Computed values

crystal & space group & system & theory & result \\
\hline
Cu4Cd2SnSiS2Se6 & Cm & +2% uniaxial strain along [001] & r²SCAN & calculated E$_{gap}$ 0.4 eV \\
KRb2Ag3O6 & C2/m & - & r²SCAN & E$_{f}$ -0.8 eV per atom \\